Calculated properties

the cubic GaAs(110)/cubic MgSe(100) interface was studied in r2SCAN+rVV10, where its work of separation equals 0.52 J m-2, its shortest nearest-neighbour distance across the interface equals 2.68 Å and its dipole-induced potential shift at the interface equals 0.96 eV.
the chalcopyrite AgInTe2(001)/tetragonal Sr4P2O(001) interface was studied in r2SCAN+rVV10, where its work of separation equals 1.25 J m-2, its shortest nearest-neighbour distance across the interface equals 2.51 Å and its dipole-induced potential shift at the interface equals 1.99 eV.